Computed values

The (11-20) surface of Ag3Cu (space group P-6m2) (7.0 Å film) was studied in r²SCAN, where its mean distance to the closest neighbouring atom equals 2.653 Å, its separation of the film's two opposite outermost atomic planes equals 5.699 Å and its minimum atomic pair distance r_min equals 2.411 Å.
Within r²SCAN, the (101) surface plane of tetragonal InGa2Te4 (indium gallium telluride) (space group I-42m) (10.9 Å film) is found to have a mean distance to the closest neighbouring atom of 2.663 Å, a separation of the film's two opposite outermost atomic planes of 9.810 Å and a minimum atomic pair distance r_min of 2.645 Å.
The (11-20) surface plane of trigonal MgCd2S2Te (space group P3m1) (8.5 Å film) was studied in HSE06, where its mean distance to the closest neighbouring atom equals 2.511 Å, its separation of the film's two opposite outermost atomic planes equals 7.573 Å and its minimum atomic pair distance r_min equals 2.390 Å.
A 2D sheet of tetragonal ordered CuS0.5Te0.5 (space group P4mm) (4 layers) was studied in r2SCAN+D3(BJ), where its mean distance to the closest neighbouring atom equals 2.358 Å, its vertical height h between the lowest and highest atoms equals 20.01 Å and its mean spacing of neighbouring layers equals 5.611 Å.
Within r²SCAN, the (010) surface plane of monoclinic Sc6O5 (scandium oxide) (space group C2/m) (9.4 Å film) is found to have a mean distance to the closest neighbouring atom of 2.168 Å, a separation of the film's two opposite outermost atomic planes of 8.076 Å and a minimum atomic pair distance r_min of 2.071 Å.
The (11-20) surface of SrNiCuSi (space group P-6m2) (10.1 Å film) was studied in r²SCAN, where its mean distance to the closest neighbouring atom equals 2.488 Å, its separation of the film's two opposite outermost atomic planes equals 9.279 Å and its minimum atomic pair distance r_min equals 2.249 Å.
The (10-10) surface of In2GaN3 (space group P-3m1) (11.0 Å film) was studied in r²SCAN, where its mean distance to the closest neighbouring atom equals 2.146 Å, its separation of the film's two opposite outermost atomic planes equals 10.25 Å and its minimum atomic pair distance r_min equals 1.940 Å.
The (010) surface plane of triclinic Pt7Cu4 intermetallic (space group P-1) (13.8 Å film) was studied in r²SCAN, where its mean distance to the closest neighbouring atom equals 2.620 Å, its separation of the film's two opposite outermost atomic planes equals 12.87 Å and its minimum atomic pair distance r_min equals 2.490 Å.
Within HSE06+D3, a sheet of KSnFBr2 (space group P21/m) (2 layers) is found to have a mean distance to the closest neighbouring atom of 2.560 Å, a vertical height h between the lowest and highest atoms of 14.58 Å and a mean spacing of neighbouring layers of 8.442 Å.
The (110) surface plane of tetragonal ScHfRuCo intermetallic (space group P4mm) (6.7 Å film) was studied in PBEsol, where its mean distance to the closest neighbouring atom equals 2.633 Å, its separation of the film's two opposite outermost atomic planes equals 4.584 Å and its minimum atomic pair distance r_min equals 2.518 Å.
The (110) surface of Y3ZnGa2 (space group P4/mmm) (5.0 Å film) was studied in r²SCAN, where its mean distance to the closest neighbouring atom equals 2.967 Å, its separation of the film's two opposite outermost atomic planes equals 3.087 Å and its minimum atomic pair distance r_min equals 2.912 Å.
Within r²SCAN, the (001) surface plane of monoclinic Ni4Au2Si7 (nickel gold silicide) (space group C2/m) (14.9 Å film) is found to have a mean distance to the closest neighbouring atom of 2.313 Å, a separation of the film's two opposite outermost atomic planes of 13.54 Å and a minimum atomic pair distance r_min of 2.225 Å.